DFT results

1. Ta(NH2)Cp adsorbed on N-terminated ε-TaN(10-11): rev-vdW-DF2 internal Ta-N bond length of the adsorbate 2.54 Å